formula, symmetry, theory, result
ordered Sn2.5Ge0.5Sb2, I4/mmm, HSE06, calculated SOC-corrected band gap 0.00 eV
TlBiSnCl6, P42nm, r²SCAN+rVV10, average Bader volume of Tl 31.7 Å^3; average Bader volume of Bi 20.6 Å^3; average Bader volume of Sn 22.4 Å^3; average Bader volume of Cl 34.7 Å^3
K4AsBr, I4_1/amd, r²SCAN+rVV10, energy above the convex hull 34 meV atom⁻¹; cohesive energy (E_coh) 2.31 eV/atom; mass density 2.16 g/cm³
BiCrO3, R-3c, r²SCAN+U, EFG V_zz (Bi) 32.7 ×10²¹ V/m²; electric field gradient asymmetry η at the bismuth nucleus 0.00; modulus of the bismuth nuclear quadrupole coupling e²Qq/h 333 MHz; highest nuclear quadrupole resonance frequency of bismuth 55.6 MHz; EFG V_zz (Cr) 0.69 ×10²¹ V/m²; electric field gradient asymmetry η at the chromium nucleus 0.00